Within RPBE//r2SCAN+rVV10, the etch step (*Ge)2(*GeH)Ge(SH) + HF(g) + H2O(g) → (*Ge)2GeF(SH) + *GeH2 + H2O(g) (HF breaking the Ge-Ge dimer bond, with H2O as the proton's relay) on Ge(100)-(2×1) bearing one H and one SH per dimer, with the SH groups lined up along one side of the row (site atom Ge initially bonded to S (2.26 Å) and three Ge (2.45, 2.46, 2.50 Å), 1.28 nm² supercell) (remark: r2SCAN+rVV10 missed its lab check on barriers) is found to have an activation barrier relative to the adsorbed state of 1.73 eV, a TS energy relative to separated reactants of 1.34 eV and an energy barrier of the back reaction from the adsorbed products of 1.06 eV.
The reaction O-GeF3* + H2O → O-GeF2(OH)* + HF (co-reactant's ligand exchange; following O-H* + GeF4 → O-GeF3* + HF; the grafted Ge is bonded to one O of the surface) on (101) face of α-cristobalite (SiO$_2$) bearing 4.9 single silanols (≡Si–OH) per square nanometre (1.63 nm² surface cell) was studied in rev-vdW-DF2//r2SCAN+rVV10 (remark: r2SCAN+rVV10 missed its lab check on barriers; a higher saddle may lie on the way), where its energy barrier relative to the adsorbed reactants equals 0.38 eV, its E$_{TS}$ relative to the separated reactants equals -0.35 eV, its back-reaction barrier from the surface-bound products equals 0.37 eV and its overall E$_a$ (max. rise from any state to a later state, incl. desorption) equals 0.68 eV.
Within HSE06-D3(BJ)//r2SCAN+rVV10, the reaction N-H* + N-B(NH2)2* → (N)2B(NH2)* + NH3 (condensation; following N-H* + BCl3 → N-BCl2* + HCl and then N-BCl2* + NH3 → N-BCl(NH2)* + HCl and then N-BCl(NH2)* + NH3 → N-B(NH2)2* + HCl; the grafted B is bonded to one NH of the surface) on (0001) face of β-Si$_3$N$_4$ bearing 6.0 NH$_2$ and 6.0 NH per 100 Å² (1.50 nm² surface cell) (remark: not checked against measurements; a higher saddle may lie on the way; the saddle covers only part of the step) is found to have a reaction barrier of 1.61 eV and a back-reaction barrier from the surface-bound products of 0.47 eV.
The reaction Si-H* + Ge2H6 → Si-GeH3* + GeH4 (ligand exchange on a hydrogen-ended surface; GeH3 = germyl) on 2×1-reconstructed Si(100) surface with each dimer atom capped by a single hydrogen atom (1.18 nm² surface cell) was studied in HSE06-D3(BJ)//r2SCAN+rVV10 (remark: not checked against measurements), where its energy barrier relative to the adsorbed reactants equals 2.46 eV, its E$_{TS}$ relative to the separated reactants equals 1.92 eV, its back-reaction barrier from the surface-bound products equals 1.05 eV and its overall E$_a$ (max. rise from any state to a later state, incl. desorption) equals 2.46 eV.